Compound  Case  Functional  C–C separation in the transition state of the bond undergoing scission [Å]  Absolute value of the transition-state imaginary frequency, frozen slab [cm⁻¹]  Transition-state net Bader charge of the adsorbate [e]  ZPVE correction to the forward barrier height [eV]
reaction chain-C6* → 2 CCC* on Al/Co-terminated CoAl(110)  chain-C6: a chain of bare carbon atoms  rev-vdW-DF2  2.06  388  -3.25  -0.06